[r²SCAN+rVV10] Ir2OS3 (space group #14): ρ = 9.10 g cm⁻³, decomposition energy ΔEd (compound minus competing phases) = 99 meV/atom, E_coh per atom = 5.11 eV per atom
[r²SCAN+rVV10] AuInO5Pb (space group #116): ρ = 10.28 g cm⁻³, decomposition energy ΔEd (compound minus competing phases) = 61 meV/atom, E_coh per atom = 3.98 eV per atom, DOS at EF = 0.07 per eV per atom
[r2SCAN] HfRhV6 (space group #1): ρ = 8.49 g cm⁻³, decomposition energy ΔEd (compound minus competing phases) = 36 meV/atom, E_coh per atom = 5.19 eV per atom, DOS at EF = 0.87 per eV per atom
[r2SCAN] Be6C5Mo2 (space group #166): ρ = 5.04 g cm⁻³, decomposition energy ΔEd (compound minus competing phases) = 3 meV/atom, E_coh per atom = 5.80 eV per atom
[r2SCAN] As3Ca3Zr4 (space group #129): ρ = 5.04 g cm⁻³, decomposition energy ΔEd (compound minus competing phases) = 81 meV/atom, E_coh per atom = 4.71 eV per atom, DOS at EF = 0.38 per eV per atom
[r²SCAN+U] barium cuprate (space group #63): ρ = 5.86 g cm⁻³, decomposition energy ΔEd (compound minus competing phases) = -25 meV/atom
[r2SCAN] CaFeMo (space group #11): ρ = 5.21 g cm⁻³, decomposition energy ΔEd (compound minus competing phases) = 362 meV/atom, E_coh per atom = 3.76 eV per atom, DOS at EF = 0.84 per eV per atom
[r²SCAN+U] BaF7LaMn (space group #19): ρ = 5.26 g cm⁻³, decomposition energy ΔEd (compound minus competing phases) = 23 meV/atom
[r²SCAN+rVV10] Cu2P (space group Fm-3m): ρ = 6.57 g cm⁻³, E_coh per atom = 4.05 eV per atom, DOS at EF = 0.378 per eV per atom; vs measured: Cu2P (phase not stated): density = 6.4 g/cm³
[r2SCAN] Lu2O5Ti (space group #14), treated as non-magnetic: ρ = 8.41 g cm⁻³, E_coh per atom = 7.11 eV per atom
[LDA] S2SeTh3 (space group #164): ρ = 10.04 g cm⁻³, decomposition energy ΔEd (compound minus competing phases) = -2 meV/atom, DOS at EF = 0.71 per eV per atom
[r2SCAN] SrNb2O5 (space group P2/m): ρ = 5.55 g cm⁻³, decomposition energy ΔEd (compound minus competing phases) = 18 meV/atom, E_coh per atom = 6.62 eV per atom, DOS at EF = 0.17 per eV per atom
[r2SCAN] I6Sr2Zn (space group #7): ρ = 4.11 g cm⁻³, decomposition energy ΔEd (compound minus competing phases) = 21 meV/atom, E_coh per atom = 2.92 eV per atom
[r2SCAN] CaAgTe2 (space group P1): ρ = 5.66 g cm⁻³, decomposition energy ΔEd (compound minus competing phases) = 16 meV/atom, E_coh per atom = 3.36 eV per atom
[r²SCAN+rVV10] Cr2GeS6Zr (space group #43): ρ = 3.87 g cm⁻³, decomposition energy ΔEd (compound minus competing phases) = 55 meV/atom, E_coh per atom = 4.67 eV per atom
[r2SCAN] scandium monoboride (space group #141): ρ = 3.15 g cm⁻³, decomposition energy ΔEd (compound minus competing phases) = 163 meV/atom, E_coh per atom = 5.62 eV per atom, DOS at EF = 0.47 per eV per atom
[r²SCAN+U] Fe11O16 (space group C2221): ρ = 4.89 g cm⁻³, decomposition energy ΔEd (compound minus competing phases) = 18 meV/atom
[r2SCAN] Ca3ZrO5 (space group P-1): ρ = 3.74 g cm⁻³, decomposition energy ΔEd (compound minus competing phases) = 94 meV/atom, E_coh per atom = 6.24 eV per atom
[r²SCAN+rVV10] Ag2S3SnZn (space group #40): ρ = 5.60 g cm⁻³, decomposition energy ΔEd (compound minus competing phases) = 47 meV/atom, E_coh per atom = 3.41 eV per atom
[r²SCAN+U] CuF6KNi (space group #10): ρ = 3.94 g cm⁻³, decomposition energy ΔEd (compound minus competing phases) = 9 meV/atom, DOS at EF = 0.16 per eV per atom
[r2SCAN] Cr6OsTc (space group #200): ρ = 9.92 g cm⁻³, decomposition energy ΔEd (compound minus competing phases) = 257 meV/atom, E_coh per atom = 4.18 eV per atom, DOS at EF = 1.20 per eV per atom
[r2SCAN] BiIr2O6Pt (space group #65): ρ = 12.06 g cm⁻³, decomposition energy ΔEd (compound minus competing phases) = 81 meV/atom, E_coh per atom = 4.80 eV per atom, DOS at EF = 0.41 per eV per atom
[r²SCAN+rVV10] ZnGe2P2 (space group I41/amd): ρ = 4.45 g cm⁻³, decomposition energy ΔEd (compound minus competing phases) = 52 meV/atom, E_coh per atom = 3.55 eV per atom, DOS at EF = 0.01 per eV per atom
[r2SCAN] CaFO3V (space group #190): ρ = 3.41 g cm⁻³, decomposition energy ΔEd (compound minus competing phases) = 50 meV/atom, E_coh per atom = 5.82 eV per atom